When C2/m β-Ga2O3 with 5.56% Br-for-O substitution (3.2×10²¹ dopants per cm³) (periodic array of neutral dopants, site beside 3 Ga (1 of them tetrahedral), at the undoped r2SCAN lattice, no spin-orbit coupling) is calculated with r2SCAN (remark: the same calculation in HSE06 missed its lab check; forms that distort the whole host were lower), the m*_opt along a (rigid-band model of the undoped host at the same electron density) is 0.625 mₑ, the b-axis optical effective mass of the pure host with the Fermi level rigidly shifted to give the same electron density is 0.583 mₑ and the rigid-band optical effective mass of the undoped host along c* at the same electron density is 0.574 mₑ.
We ran r2SCAN on C2/m β-Ga2O3 with 4.17% Ge-for-Ga substitution (1.6×10²¹ dopants per cm³) (neutral dopant in a periodic supercell, site coordinated by 4 O, undoped r2SCAN lattice parameters, C_s site symmetry, without SOC) (remark: the same calculation in HSE06 missed its lab check; another form is close in energy, and other methods may prefer it) and found that its m*_opt along a (rigid-band model of the undoped host at the same electron density) is 0.501 mₑ, its b-axis optical effective mass of the pure host with the Fermi level rigidly shifted to give the same electron density is 0.479 mₑ and its rigid-band optical effective mass of the undoped host along c* at the same electron density is 0.475 mₑ.